DFT results

A substitutional Nb impurity at the In site (Nb(In)) in zinc-blende indium monophosphide (F-43m, #216) (charge +2, atom: P with 1 Nb at 2.40 Å and 3 In at 2.66 Å, 2.4 Å from the defect) was studied in r2SCAN, where its Bader charge of P (ground state) equals -0.93 e and its change in the Bader charge of P (from the perfect crystal) equals -0.11 e. Ar at a vacancy trap on the Si sublattice of orthorhombic titanium monosilicide (Pnma, #62) (Ar with 5 Ti and 2 Si neighbors) was studied in r2SCAN, where its shortest Ar-Ti distance equals 2.27 Å, its shortest Ar-Si distance equals 2.91 Å and its distance of Ar from the nearest ideal Si site (a vacated one) equals 0.71 Å.